compound	system	method	remark	result
nitrogen-doped TiO<sub>2</sub> anatase with interstitial hydrogen (1 N in place of O and 1 H_int in 16 formula units)	lowest arrangement found, stress-free, space group Pm, the ideal anatase cell's axes a ≤ b, single domain at 0 K and fixed strain	PBEsol	the same calculation in r2SCAN+rVV10 missed its lab check	differential permittivity along b averaged over fields from −1 to +1 MV/cm 63.1; ΔP<sub>b</sub> from 0 to 1 MV/cm (E ∥ b) 5.49 μC cm⁻²; dielectric energy density at an applied field of 1 MV/cm in the b direction 2.73 J/cm³
the gas-phase reaction TaCl4(iPr-amd) → TaCl4 + iPr-amd	iPr-amd: N,N'-diisopropylacetamidinato	PBE0-D3(BJ)	-	minimum Ta-N distance to the leaving ligand in the reactant 2.115 angstrom; largest Ta-N separation between the centre and the leaving ligand in the reactant 2.136 angstrom; total Wiberg-Mayer bond index to the leaving ligand 1.24; net Bader charge on the leaving group in the reactant -0.39 e; unrelaxed electronic dissociation energy 541 kJ mol⁻¹